At the HSE06 on r²SCAN geometries level, an H atom (neighbours Ga at 1.70 Å (which has 4 O), Zn at 1.81 Å (3 O); nearest O at 2.53 and 2.58 Å) at an O vacancy holding one H (charge 0; as H on metal; the missing O was bonded to 2 Ga and 1 Zn; nearest metals Ga at 1.8 Å, Ga at 2.0 Å, Zn at 2.1 Å, Ga at 2.9 Å and Ga at 3.6 Å) in amorphous mixed oxide of indium, gallium and zinc in the atomic proportions 1:4:1 (remark: not checked against measurements; a learned potential made the glass; it may ionize in a larger cell; this form is never the stable one in HSE06) shows a ¹H a_iso of 99 MHz, a smallest-magnitude eigenvalue of the ¹H hyperfine matrix of 94.0 MHz, a ¹H HFCC (intermediate-magnitude principal component) of 96.0 MHz and a ¹H A-tensor principal value (largest by absolute value) of 106 MHz.